Computed values

compound; symmetry; case; method; result
hexagonal Pt7Mo; P-6m2; -; hybrid DFT (HSE06); "electronic density of states near the Fermi level (within about 0.2 eV) 0.902 states/eV per atom; shear modulus (VRH average) 68.31 GPa; Hill-averaged Young's modulus 189.7 GPa; stiffness matrix element C11 411.9 GPa; stiffness matrix element C12 216.2 GPa; stiffness matrix element C13 228.8 GPa"
rhombohedral AgPd4; R-3m; -; DFT (r2SCAN); electronic density of states near the Fermi level (within about 0.2 eV) 1.551 states/eV per atom
SnCd2STe2; P-3m1; on the lattice of SnGe2STe2; rSCAN; electronic density of states near the Fermi level (within about 0.2 eV) 0.147 states/eV per atom
trigonal Ru2Mo3V4; P-3m1; -; SOGGA; electronic density of states near the Fermi level (within about 0.2 eV) 0.694 states/eV per atom
hexagonal CuAuBa2As2; P-6m2; under 8 GPa; DFT (PBEsol); electronic density of states near the Fermi level (within about 0.2 eV) 0.116 states/eV per atom
CsCl-type TiRh; -; -; DFT (r2SCAN); "electronic density of states near the Fermi level (within about 0.2 eV) 1.366 states/eV per atom; mean Fermi velocity ⟨vF⟩ 3.597 10⁵ m/s"
TaV7; I4/mmm; +3% shear strain between [001] and [100]; r²SCAN+SOC; electronic density of states near the Fermi level (within about 0.2 eV) 1.665 states/eV per atom
hexagonal AlCo3MoTi3; P-6m2; -; DFT (PBEsol); electronic density of states near the Fermi level (within about 0.2 eV) 1.018 states/eV per atom
rhombohedral TaZr3C2N2; R-3m; +2% (0001) biaxial strain; TPSS; electronic density of states near the Fermi level (within about 0.2 eV) 0.306 states/eV per atom
CdSe; Cmcm; -; DFT-LDA; electronic density of states near the Fermi level (within about 0.2 eV) 0.074 states/eV per atom
rhombohedral CuLaO3; -; -1% [11-20] uniaxial strain; DFT (PBEsol); "electronic density of states near the Fermi level (within about 0.2 eV) 0.263 states/eV per atom; elastic strain energy 0.413 meV per atom; uniaxial stress (tension positive) -1.118 GPa"
Ni3Li; I4/mmm; -; BEEF-vdW; "electronic density of states near the Fermi level (within about 0.2 eV) 0.876 states/eV per atom; spin polarisation of the electronic states near the Fermi level -59.65 %; largest local magnetic moment (spin contribution) 0.519 μ_B"